Computed values

Formula  Case  Functional  Remark  Result
gaseous tetrakis(dimethylamido)zirconium (Zr(NMe2)4)  Zr atom (bonded to 4 N), isolated molecule  r2SCAN+rVV10  -  Zr-N bond distance 2.06 Å
α-In2Se3-structured In2S3 single layer  at +2% biaxial strain, in a form with sixfold metals and the middle anion moved along a lattice vector, on the polar form's lattice  DFT (PBEsol)  not checked against measurements  energy relative to the polar phase 28.64 meV per 5-atom cell
free pair of neutral neon and tin atoms  lowest electronic state found, relative to the separate atoms  scalar-relativistic CCSD(T)  not checked against measurements  interaction energy at a separation of 1.8 Å 2.722 eV; interaction energy at a separation of 2 Å 1.278 eV; interaction energy at a separation of 2.2 Å 0.606 eV; interaction energy at a separation of 2.4 Å 0.280 eV; interaction energy at a separation of 2.6 Å 0.121 eV; interaction energy at a separation of 2.8 Å 0.044 eV
gas-phase reaction La(NEt2)3 → LaH(NEt2)2 + EtN=CHMe  -  CCSD(T)//PBE0-D3(BJ)  not checked against measurements  ΔrH(298 K) 177.0 kJ/mol